First-principles data

Compound	Space group	Case	Functional	Remark	Surface energy γ [J/m2]
ScPS (0 0 1) surface	#62	-	r²SCAN	-	0.8
NiPtGe (1 0 1) surface	#129	spin-unpolarized	r²SCAN	-	1.1
Pt5InP (0 0 1) surface	#123	alternative termination	r²SCAN	-	1.6
BaTh3Au2 (0 0 1) surface	#123	-	r²SCAN	-	0.7
Pa3Te (1 0 0) surface	#221	-	GGA-PBE	-	1.4
Zr5Sn4 (10-10) surface	#193	-	r²SCAN	-	1.4
ZnAl8As9 (0001) surface	#156	-	r²SCAN	-	0.6
Cu2GeI4	P2/m	(100) surface	optB86b-vdW	-	0.2
Ra3BiBO3 (0001) surface	#160	-	r²SCAN+rVV10	may be polar	0.7
CrTiO5	P-1	(001) surface, no spin	r²SCAN+rVV10	-	0.2
CuS (cupric sulfide)	#164	(0001) surface plane	r²SCAN	-	0.1
BaAgSb	P63/mmc	(0001) surface	r²SCAN	-	0.7
rock salt lanthanum monosulphide (1 0 0) surface	#225	-	r²SCAN	-	0.6
Ba2MgAl4Si	Pmmn	(001) surface	GGA-PBE	-	0.2
CsLa8Sb4 (0 0 1) surface	#123	-	GGA-PBE	-	0.1
Ti5NiSb2	I4/mcm	(100) surface	r²SCAN	-	1.2
SrPdH (1 1 0) surface	#63	-	r²SCAN	perhaps lowered by a distortion	0.5
InAlS3 (0 1 0) surface	#36	-	r²SCAN+rVV10	-	0.1
BaAu (1 1 1) surface	#63	-	GGA-PBE	-	0.4
BaSrAuGa (1 1 0) surface	#216	-	r²SCAN+rVV10	-	0.6
BaBeSe2 (0 1 0) surface	#15	-	r²SCAN+rVV10	-	0.4
Pb2CdI6 (0001) surface	#162	-	r²SCAN+rVV10	-	0.1
ThTe (thorium monotelluride)	#225	(1 0 0) surface plane	r²SCAN+rVV10	-	0.7
TbIrSi3 (1 1 2) surface	#107	-	r²SCAN	-	1.4
ErPt	Pnma	(211) surface	r²SCAN	-	1.4
CaPdSb (1 1 0) surface	#216	-	r²SCAN	-	0.8
YMgSi (1 1 0) surface	#139	-	r²SCAN	-	1.1
CaUO4 (calcium monouranate)	#166	(01-12) surface plane	r²SCAN	-	0.7
NaCl-type yttrium monoarsenide (1 0 0) surface	-	-	GGA-PBE	-	0.7
Y2OsHg	Fm-3m	(110) surface	r²SCAN+rVV10	-	1.4
IrPS	Pca21	(010) surface	r²SCAN	-	1.1
VZn3 (1 0 0) surface	#221	-	GGA-PBE	-	1.7